Simulation summary

| formula | space group | case | method | remark | result |
|---|---|---|---|---|---|
| wurtzite ZnO with Cd on 25% of the cation sites | - | (0001) film at 0% biaxial strain, one quasi-random Zn36Cd12O48 cell, single domain | DFT (LDA) | the same calculation in r2SCAN+rVV10 missed its lab check; the gap is narrow, which makes responses unsure | effective piezoelectric coefficient d33,f of a clamped film along the film normal 7.19 pm/V |
| RuOF₄* → RuF₄* + O* on Ru(0001) already carrying 23.6 × 10¹⁴ B adatoms/cm² | - | slab cell with a surface area of 1.02 nm² | optB88-vdW//rev-vdW-DF2 | the same calculation in rev-vdW-DF2 missed its lab check on clean surfaces' barriers; it may split as it lands; the layer has a lower arrangement that the search missed; the surface itself rearranges; the layer rearranges into a higher form than its reference, and a lower one may exist; the search may have missed a lower arrangement of the layer; further bonds break past the saddle | activation energy (E_a) relative to the adsorbed reactant state 0.21 eV |
| dissociation of adsorbed SiHCH₃ to adsorbed CH₃ and SiH on Sc/Si-terminated ScSi(010) (c < a < b setting) | - | - | rev-vdW-DF2 | - | r(C···Si) of the scissile bond in the transition structure 2.75 Å; absolute value of the transition-state imaginary frequency, frozen slab 210 cm⁻¹; net QTAIM charge on the adsorbate in the transition state -1.06 e; ZPE difference between transition state and initial state -0.09 eV |
| ordered Hf₀.₅Zr₀.₅O₂ | #7 | Y_Zr center, polar orthorhombic phase, Hf and Zr in alternate (001) planes, charge +1, spin 1, about C1 symmetry, nucleus: Zr with 7 O at 2.08 to 2.19 Å, 2.13 Å from the atom with the most spin | r²SCAN on HSE06 geometries | a lower, rearranged state exists; the isotropic part is numerically unsure by about 3 MHz; the isotropic part lacks core polarization; in a test radical the isotropic part was over 25% off the all-electron value | isotropic component of the ⁹¹Zr hyperfine tensor 6.97 MHz |
| the reactant complex of the gas-phase protolysis MoO2Cl2 + CH3C(O)OH → MoO2(CH3C(O)O)Cl + HCl | - | singlet | PW6B95-D3(BJ)//ωB97X-D3(BJ) | not checked against measurements | relative enthalpy at 298 K (vs. separated reactants) -38.6 kJ/mol |
| quartz (silica) | #154 | Bᵢ center, total spin moment of 0 μB in the +3 charge state and 1 μB in the +2 charge state | HISS | one charge is never the lowest (negative U); an unsure charge correction; such values missed their lab check | vertical photoionisation energy for electron release from charge state +2 8.53 eV; photon energy of vertical emission on hole capture at charge +2, if radiative 0.44 eV |
| one C atom on free-standing graphene with a four-atom hole (one C and its three neighbours) | - | landing-site geometry | RPBE-D3(0) on r²SCAN+rVV10 geometries | bonds of the sheet break open | net spin moment 1 μB |
| amorphous gallium zinc oxide with an atomic Ga:Zn ratio of 1:1 | - | Ga atom (with a share of the trapped electrons; neighbours O at 1.88 and 1.92 Å; H at 1.69 Å; nearest metal Ga at 2.47 Å; 1.09 Å from the defect) at an O vacancy holding one H (charge -1; as H on metal; the missing O was bonded to 2 Ga and 2 Zn; nearest metals Ga at 1.1 Å, Ga at 1.7 Å, Zn at 2.3 Å, Zn at 2.4 Å and Zn at 3.5 Å) | HSE06 ΔSCF on r²SCAN geometries | not checked against measurements; a learned potential made the glass; metals trap two of the electrons; without the cell's charged background, about 0.2 eV higher per unit of positive charge | Ga 2p core-level binding energy shift relative to the Ga average in the defect-free film -0.26 eV |
| NiSi (nickel monosilicide) | #62 | Ca diffusion by exchange with a vacancy, replacing silicon, paired with a silicon vacancy, b the shortest and c the longest axis | PBEsol on r²SCAN geometries | not checked against measurements; an upper bound; activation energies built on it missed their lab check | energy barrier for migration parallel to [010] 1.53 eV; upper bound on the barrier to 3D long-range migration, E_m 1.82 eV; E_saddle,max (solute hops) − E_min (solute–vacancy pair) 1.37 eV |
| amorphous Ga2O3 | - | O atom (neighbours Ga at 1.85 Å (which has 4 O), Ga at 1.91 Å (3 O), Ga at 1.92 Å (4 O); 2.61 Å from the defect) at interstitial H (charge -1; as H on metal; nearest metals Ga at 1.5 Å, Ga at 2.2 Å, Ga at 2.7 Å, Ga at 2.8 Å and Ga at 2.9 Å) | LAK ΔSCF on r²SCAN geometries | not checked against measurements; a learned potential made the glass; usually not the lowest form at this charge; without the cell's charged background, about 0.2 eV higher per unit of positive charge | O 1s core-level binding energy shift relative to the O average in the defect-free film 0.02 eV |
| bare AlN(101̄0) surface | - | ordered monolayer of the alcohol C18H38O (R-OH → RO* + H*, R = octadecyl, H* on a surface anion), 3.24 × 10¹⁴ molecules/cm², 1 per cell | rev-vdW-DF2 | not checked against measurements | ΔE_rxn per molecule (vs uncoated surface + gas, negative if favourable) -4.56 eV; areal reaction energy ΔE/A (uncoated surface and gas as reference, ΔE < 0 favorable) -14.8 eV/nm² |
| CoSi₂ (cobalt disilicide) | #225 | Re_Co center, Δμ_i ≤ 0 and vacancy E_f ≥ 0 as the only bounds on the rich limits, no limits from other compounds | optB86b-vdW on r²SCAN geometries | not checked against measurements | solution energy of Re under Co-rich conditions, relative to bulk Re 2.45 eV; solution energy of Re under Si-rich conditions, relative to bulk Re 1.10 eV |
| bare a-InGaZnO₄ | - | C atom (in a molecule with no bond to the surface; bonded to 3 H and Si; C-Si 1.86 Å; one of 3 alike) of intact adsorbed SiMe4, 0.86 nm⁻² coverage | PBEsol ΔSCF on r²SCAN+rVV10 geometries | its lab check passed, but had no case like this; one small patch, and a learned potential made the glass | E_B(C 1s) (adsorbate-free surface E_vac = 0, calibrated to one experimental line) 290.12 eV |
| amorphous Ga-Zn oxide (Ga:Zn = 2:1) | - | H on metal at an O vacancy holding two H (charge 0) | DFT (r2SCAN) | such values missed their lab check, which had only other elements; a learned potential made the glass | mean magnitude of the nuclear quadrupole coupling constant C_Q of ²H over the 7 sites bonded to 1 Ga and 1 Zn 0.071 MHz |
| In-Ga-Zn oxide (amorphous, 2:3:1 metal atomic ratio) | - | Zn atom (neighbours O at 1.96, 2.03, 2.03 and 2.09 Å; nearest metal Zn at 2.71 Å; 3.99 Å from the defect) at an O vacancy (charge +2; the missing O was bonded to 1 In and 2 Ga; nearest metals In at 2.0 Å, Ga at 2.3 Å, Ga at 2.5 Å, Ga at 3.5 Å and Ga at 3.7 Å) | DFT (r2SCAN) | such values missed their lab check; a learned potential made the glass; includes a lasting rearrangement of the glass | ⁶⁷Zn C_Q -17.3 MHz; EFG tensor asymmetry 0.57 |
| splitting of Si₃H₈* into SiH₃SiH₂* and SiH₃* on the silicon-terminated (110) face of Mo₃Si already carrying 17.0 adsorbed oxygen atoms per square nanometer | - | slab cell with a surface area of 1.35 nm² | harmonic transition-state theory on optB88-vdW//rev-vdW-DF2 | the same calculation in rev-vdW-DF2 missed its lab check on clean surfaces' barriers; the surface itself rearranges; the layer rearranges into a lower form than its reference; an adsorbed state may be short-lived; it may split as it lands; the layer has a lower arrangement that the search missed; the program warned about an electronic state; counts from the reactant's rearranged layer; the top may be too high, as its layer is in a higher form than the reactant's; the search may have missed a lower arrangement of the layer; may include a further rebuilding of the surface; no saddle, and the path may rise further | log10 of the rate constant of the forward reaction in s⁻¹ at 200 °C -17.6; log10 of the rate constant of the forward reaction in s⁻¹ at 300 °C -12.1; log10 of the rate constant of the forward reaction in s⁻¹ at 400 °C -8.1 |
| gaseous MoCl5(OSiMe3) | - | name: pentachloro(trimethylsiloxo)molybdenum | binary-encounter-Bethe (BEB) theory on Hartree-Fock orbitals with an ωB97M-V threshold | not checked against measurements | Maxwellian electron-impact ionization rate coefficient at T_e = 2 eV 5.4e-16 m³/s; Maxwellian electron-impact ionization rate coefficient at T_e = 3 eV 5.1e-15 m³/s; Maxwellian electron-impact ionization rate coefficient at T_e = 5 eV 3.7e-14 m³/s; Maxwellian electron-impact ionization rate coefficient at T_e = 10 eV 2.1e-13 m³/s |
| amorphous gallium zinc oxide with an atomic Ga:Zn ratio of 5:1 | - | O atom (bonded to 3 Ga; 3.82 Å from the defect) at interstitial H (charge -1; as a hydroxyl; nearest metals Zn at 2.5 Å, Ga at 2.5 Å, Zn at 2.6 Å, Ga at 2.8 Å and Ga at 3.0 Å) | DFT (r2SCAN) | such values missed their lab check; a learned potential made the glass; metals trap two of the electrons | nuclear quadrupole coupling constant C_Q of ¹⁷O 6.31 MHz; EFG tensor asymmetry 0.21 |
| Si–H bond of SiH(NH₂)₂–H, a polysilazane or hydrogen-rich nitride cluster model, cleaved by HF₂⁻ in water | - | microsolvated by 3 extra waters, 1 mol/L etchant, associative route | r²SCAN-D4/SMD//B3LYP-D4 | this method missed its lab check | complexation free energy at 25 °C (reactant complex minus separated reactants) 18.3 kJ/mol; free energy of the Si–F bond-forming transition state TS1 relative to the isolated reactants at 25 °C 26.3 kJ/mol; G(first intermediate, adduct) − G(separated reactants) at 25 °C -31.0 kJ/mol; ΔG‡ of TS2 measured from the separated reactants at 25 °C (Si–O formation with 2 H transfers) 22.1 kJ/mol; ΔG of the second intermediate vs. separated reactants (adduct, 25 °C) -52.7 kJ/mol; ΔG(TS3, Si–H cleavage) vs. separated reactants at 25 °C 30.4 kJ/mol |
| monoclinic ZrO2 | P21/c | Sr on Zr's site next to Ta on Zr's site, in its lowest form at each charge | hybrid DFT (HSE06) | not checked against measurements | formation enthalpy change ΔH_f of the defect (q = -1, E_F = E_VBM) at -1.5% hydrostatic volumetric strain 160 meV; formation enthalpy change ΔH_f of the defect (q = -1, E_F = E_VBM) at +1.5% hydrostatic volumetric strain -164 meV; strain-induced shift in formation energy under -2% in-plane biaxial strain on (001), q = -1, E_F = E_VBM 384 meV; strain-induced shift in formation energy under +2% in-plane biaxial strain on (001), q = -1, E_F = E_VBM -391 meV; change in defect formation energy at -1% strain under uniaxial stress along [100], charge state -1, Fermi level at the VBM 87 meV; change in defect formation energy at +1% strain under uniaxial stress along [100], charge state -1, Fermi level at the VBM -94 meV |
| gas-phase formation of Ir(SiCl₃)(CO)₃ and HCl from IrCl(CO)₃ and SiHCl₃ by silylation | - | - | ωB97X-D3(BJ) | - | length of the newly formed Ir–Si bond in the first product 2.40 Å; Mayer bond order of the new Ir-Si bond in the first product 0.79; Hirshfeld charge of Ir in the first product -0.09 e; new H–Cl bond length in the second product 1.28 Å; MBO(H–Cl) for the new bond in the second product 0.99 |
| beta-silicon nitride | - | B_Si-Mg_Si, charge 0, spin 1/2, about C1 symmetry, nucleus: Si with 4 N at 1.70 to 1.92 Å, 2.72 Å from the atom with the most spin | DD-PBE0 on HSE06 geometries | the isotropic part lacks core polarization | isotropic HFCC of ²⁹Si -42.9 MHz; axial spin-dipolar term b of the ²⁹Si A-tensor (A∥ = a_iso + 2b) -4.35 MHz |
| zero-bias MIM junction of FE Hf₀.₅Zr₀.₅O₂(001) (Pca2_1) with Rh(110) on both sides | - | 8 cation planes thick, ordered alloy, fcc Rh strained to fit the film, abrupt single-domain model, polarization counted from cubic fluorite, polarized from bottom to top, with one O moved from the film's outermost layer into the electrode at the bottom interface, one per 79 Å², neutral cell | LDA on r²SCAN+rVV10 geometries | the same calculation in r2SCAN+rVV10 missed its lab check; an electrode reconstructed; the defect may be spread over several sites | energy to transfer that O atom into the electrode 2.85 eV |
| IrAl | #221 | Fe diffusion by exchange with a vacancy, on the Ir sublattice, in a pair with one Ir vacancy | optB86b-vdW on r²SCAN geometries | the same calculation in r2SCAN missed its lab check; may not be converged with the cell's size; an upper bound | activation energy of diffusion at a fixed vacancy concentration 4.50 eV |